Simulation summary

| Compound | Space group | System | Functional | Remark | Surface energy γ [J/m²] |
|---|---|---|---|---|---|
| Sc2FeCo3(10-10) | P63/mmc, #194 | d_slab = 8.4 Å | PBEsol | - | 2.20 |
| CaNi2SiAs(100) | I4mm, #107 | d_slab = 7.9 Å | r²SCAN | - | 1.29 |
| Ti6CBi2 | I4/mmm | (101) surface, 14.5 Å film | PBEsol | - | 1.30 |
| Sn3P4(11-20) | R-3m, #166 | d_slab = 10.2 Å | AM05 | doubtful: it includes the strain energy of another functional's geometry | 0.48 |
| TaWAu(100) | P4/nmm, #129 | d_slab = 4.9 Å | HSE06 | doubtful: it includes the strain energy of another functional's geometry | 2.73 |
| Fe3PtPd2(110) | Pmmm, #47 | d_slab = 8.7 Å | PET-OMat-S (machine-learned potential) | - | 1.69 |
| HgZn2S3(11-20) | P3m1, #156 | d_slab = 3.9 Å | r²SCAN | - | 0.31 |
| Zr2ZnIn(100) | I4/mmm, #139 | d_slab = 10.8 Å | BEEF-vdW | doubtful: it includes the strain energy of another functional's geometry | 1.44 |
| MoPd5(10-10) | P-62m, #189 | d_slab = 4.1 Å | PET-OMAD-S (machine-learned potential) | - | 2.02 |
| Pd7GaAs2(100) | I4/mmm, #139 | d_slab = 3.9 Å | HSE06 | doubtful: it includes the strain energy of another functional's geometry | 1.04 |
| Zn2Al7(10-10) | P-31m, #162 | d_slab = 16.9 Å | HISS | doubtful: it includes the strain energy of another functional's geometry | 0.98 |
| TaMo2Si6(100) | C2/m, #12 | d_slab = 5.9 Å | vdW-DF3-opt1 | doubtful: it includes the strain energy of another functional's geometry | 2.55 |